First-principles data

Ge(100)-(2×1), with one Cl on each dimer atom, after replacing 1.6 Cl per nm² by F, reaction Cl(surface) + 1/2 F2(g) → F(surface) + 1/2 Cl2(g), 1.28 nm² cell | HSE06//r2SCAN+rVV10 (remark: r2SCAN+rVV10 missed its lab check on metals) | mean reaction energy (from zero up to this coverage) -1.60 eV